First-principles data

formula  symmetry  method  result
Ba3SnSb2O9  P-3m1  DFT (r2SCAN)  ħω_p 2.52 eV; root-mean-square Fermi velocity 6.96 ×10⁵ m/s; ρ0 × λ 56.9 ×10⁻¹⁶ Ω m²; ωp,min 2.44 eV; maximum plasma frequency 2.68 eV; resistivity–mean free path product along the best axis 56.6 ×10⁻¹⁶ Ω m²
Sc-Ti-In compound Sc2TiIn3  Cmmm  DFT (r2SCAN)  ħω_p 3.46 eV; root-mean-square Fermi velocity 4.76 ×10⁵ m/s; ρ0 × λ 21.4 ×10⁻¹⁶ Ω m²; ωp,min 2.75 eV; maximum plasma frequency 3.93 eV; resistivity–mean free path product along the best axis 16.8 ×10⁻¹⁶ Ω m²
FeCo2Ir  Fm-3m  DFT (r2SCAN)  ħω_p 6.63 eV; root-mean-square Fermi velocity 5.01 ×10⁵ m/s; ρ0 × λ 6.69 ×10⁻¹⁶ Ω m²; current spin polarisation P 21 %
Ni-Pd compound Ni7Pd3  C2/m  DFT (r2SCAN)  ħω_p 5.92 eV; root-mean-square Fermi velocity 3.77 ×10⁵ m/s; ρ0 × λ 7.39 ×10⁻¹⁶ Ω m²; ωp,min 5.75 eV; maximum plasma frequency 6.24 eV; resistivity–mean free path product along the best axis 6.85 ×10⁻¹⁶ Ω m²
Ba3InN (barium indium nitride)  C2/m  r²SCAN+rVV10  ħω_p 1.49 eV; root-mean-square Fermi velocity 2.68 ×10⁵ m/s; ρ0 × λ 63.4 ×10⁻¹⁶ Ω m²; ωp,min 0.75 eV; maximum plasma frequency 2.17 eV; resistivity–mean free path product along the best axis 31.6 ×10⁻¹⁶ Ω m²
Sc2ZrPtO (scandium zirconium platinum oxide)  P4/mmm  DFT (r2SCAN)  ħω_p 4.01 eV; root-mean-square Fermi velocity 3.59 ×10⁵ m/s; ρ0 × λ 12.4 ×10⁻¹⁶ Ω m²; ωp,min 3.61 eV; maximum plasma frequency 4.20 eV; resistivity–mean free path product along the best axis 11.1 ×10⁻¹⁶ Ω m²
La2Cr2C3  C2/m  DFT (r2SCAN)  ħω_p 2.10 eV; root-mean-square Fermi velocity 2.49 ×10⁵ m/s; ρ0 × λ 30.3 ×10⁻¹⁶ Ω m²; ωp,min 1.36 eV; maximum plasma frequency 2.84 eV; resistivity–mean free path product along the best axis 18.8 ×10⁻¹⁶ Ω m²
Sc3Pd4Sn  P4/mmm  DFT (r2SCAN)  ħω_p 4.48 eV; root-mean-square Fermi velocity 4.96 ×10⁵ m/s; ρ0 × λ 12.6 ×10⁻¹⁶ Ω m²; ωp,min 3.92 eV; maximum plasma frequency 5.44 eV; resistivity–mean free path product along the best axis 8.65 ×10⁻¹⁶ Ω m²
Ti5MoC6 (titanium molybdenum carbide)  C2/m  DFT (r2SCAN)  ħω_p 4.39 eV; root-mean-square Fermi velocity 4.84 ×10⁵ m/s; ρ0 × λ 13.1 ×10⁻¹⁶ Ω m²; ωp,min 3.98 eV; maximum plasma frequency 4.62 eV; resistivity–mean free path product along the best axis 12.0 ×10⁻¹⁶ Ω m²
Y-Au-Al compound YAu2Al4  Pnma  DFT (r2SCAN)  ħω_p 3.34 eV; root-mean-square Fermi velocity 5.79 ×10⁵ m/s; ρ0 × λ 27.0 ×10⁻¹⁶ Ω m²; ωp,min 1.97 eV; maximum plasma frequency 4.74 eV; resistivity–mean free path product along the best axis 13.6 ×10⁻¹⁶ Ω m²
EuLa2Pb3Pt2Rh  Amm2  DFT (r2SCAN)  ħω_p 2.48 eV; root-mean-square Fermi velocity 2.99 ×10⁵ m/s; ρ0 × λ 26.1 ×10⁻¹⁶ Ω m²; ωp,min 1.90 eV; maximum plasma frequency 3.34 eV; resistivity–mean free path product along the best axis 14.8 ×10⁻¹⁶ Ω m²
Ag8As (silver arsenide)  I4/mmm  DFT (r2SCAN)  ħω_p 4.86 eV; root-mean-square Fermi velocity 7.42 ×10⁵ m/s; ρ0 × λ 16.5 ×10⁻¹⁶ Ω m²; ωp,min 4.81 eV; maximum plasma frequency 4.98 eV; resistivity–mean free path product along the best axis 15.3 ×10⁻¹⁶ Ω m²
HfFe4P2 (hafnium iron phosphide)  P42/mnm  DFT (r2SCAN)  ħω_p 3.26 eV; root-mean-square Fermi velocity 3.05 ×10⁵ m/s; ρ0 × λ 16.4 ×10⁻¹⁶ Ω m²; ωp,min 2.97 eV; maximum plasma frequency 3.77 eV; resistivity–mean free path product along the best axis 13.0 ×10⁻¹⁶ Ω m²
Y12Cu6Al  Im-3  DFT (r2SCAN)  ħω_p 1.58 eV; root-mean-square Fermi velocity 2.31 ×10⁵ m/s; ρ0 × λ 49.3 ×10⁻¹⁶ Ω m²
Au2NiAl  P4/mmm  DFT (r2SCAN)  ħω_p 5.70 eV; root-mean-square Fermi velocity 6.28 ×10⁵ m/s; ρ0 × λ 11.5 ×10⁻¹⁶ Ω m²; ωp,min 3.94 eV; maximum plasma frequency 6.41 eV; resistivity–mean free path product along the best axis 9.77 ×10⁻¹⁶ Ω m²
Mn2RhSi (manganese rhodium silicide)  I-4m2  DFT (r2SCAN)  ħω_p 2.28 eV; root-mean-square Fermi velocity 2.26 ×10⁵ m/s; ρ0 × λ 22.7 ×10⁻¹⁶ Ω m²; ωp,min 2.28 eV; maximum plasma frequency 2.29 eV; resistivity–mean free path product along the best axis 22.2 ×10⁻¹⁶ Ω m²